compound & space group & functional & E$_{form}$ [eV per atom] \\
\hline
triclinic Ho$_2$Te$_5$O$_{13}$ & P-1 & r2SCAN+rVV10 & -1.93 \\
monoclinic CaBi$_2$SiO$_6$ & P2$_1$/m & r2SCAN & -2.27 \\
LaTiRuO6 & P312 & r2SCAN & -2.64 \\
orthorhombic ZrV$_2$O$_5$ & Cmcm & HSE06 & -3.06 \\